Simulation summary

formula & method & remark & result \\
\hline
amorphous Se$_{61}$Ge$_{25}$Sb$_{9}$Te$_{5}$ & r2SCAN with HSE06's shift & a learned potential made the glass; this method failed a lab check: Tauc gap, between like materials & calculated E$_{Tauc}$ 1.573 eV \\
amorphous S$_{47}$Se$_{23}$Te$_{16}$Ge$_{14}$ & r2SCAN+rVV10 & a learned potential made the glass; its conductivities tend to be high & Cahill-Pohl minimum thermal conductivity at room temperature 0.28 W m-1 K-1; high-temperature amorphous limit of thermal conductivity (Cahill–Pohl) 0.29 W m-1 K-1; P-wave velocity V$_{P}$ 2.35 km s⁻¹; v$_{T}$ 1.28 km s⁻¹ \\